[DFT-r2SCAN] ordered CsLaTa1.5Nb0.5O7 (Cm): V/N = 15.7 Å3/atom
[DFT-r2SCAN] AgAl(CO3)(OH)2 (Imma): V/N = 10.1 Å3/atom
[DFT-r2SCAN] LaPd4Al (P4/mmm): V/N = 17.2 Å3/atom
[DFT-r2SCAN] Ta3AsO10 (P1): V/N = 11.2 Å3/atom
[DFT-r2SCAN] Li5BiMgSn5O16 (C2221): V/N = 11.9 Å3/atom
[r2SCAN+U] CuFeGe2O6 (C2/c): V/N = 11.4 Å3/atom
[DFT-r2SCAN] La3NiBi (Pnma): V/N = 31.1 Å3/atom
[DFT-r2SCAN] Sr4AgTe5 (I4/m): V/N = 35.6 Å3/atom